DFT results

Crystal, Symmetry, System, Functional, Remark, Result
rhombohedral BiSbTe₃, #160, "nanosheet, 1-layer slab", r²SCAN, doubtful, ionization energy 5.20 eV
Li2CN2, I4/mmm, -, MACE-MPA-0 (machine-learned potential), -, energy of formation -0.76 eV/atom
CdZnW2O8, P2, -, PET-OMat-S+D3(BJ) (machine-learned potential), -, shear modulus (Hill average) 47.83 GPa; Young's modulus (Hill average) 128.2 GPa
indium(III) antimonide-I, -, "cadmium incorporated on the indium sublattice, 1 in every 16 substituted", PBE, -, substitution energy 0.36 eV
Hf₂Zr₂Se₃S₅, -, nanosheet, PBE, -, ionization energy 5.98 eV
rhombohedral ordered InSe₀.₂₅S₀.₇₅, #160, -, MACE-MPA-0+D3(BJ) (machine-learned potential), -, elastic constant C44 12.62 GPa; highest zone-centre vibration of the computed cell 296.3 cm⁻¹; Poisson's ratio (Hill average) 0.246
trigonal WMoCSi, #156, "neutral carbon vacancy, periodic cell with 36 atoms", vdW-DF-cx, -, density of states within about 0.4 eV of the Fermi level 0.504 states/eV per atom
monoclinic magnesium metasilicate (MgSiO₃), #12, "(001) facet, 16.5 Å thick", PBEsol, -, surface energy 1.58 J/m2
triclinic In₂Ga₃AlAs₅P, #1, -, HSE06@PBE, -, calculated band gap 0.98 eV
orthorhombic boron nitride (BN), #42, "neutral boron vacancy, in the boron-rich limit, using a cell of 24 atoms", r2SCAN+rVV10, doubtful: it includes the strain energy of another functional's geometry, defect formation energy 10.28 eV
triclinic Ge₆S₂SeTe₃, #1, -, PBEsol, -, lattice constant a 4.007 Å; lattice constant b 6.855 Å; lattice constant c 10.78 Å
tetragonal cadmium aluminate (CdAl₂O₄), #141, "indium incorporated on the cadmium sublattice, 1 in every 4 substituted", PBE, -, lattice constant a 6.012 Å; lattice constant c 8.502 Å; mean distance from the doped site to its 4 nearest neighbours 2.117 Å; change in volume per atom 0.928 %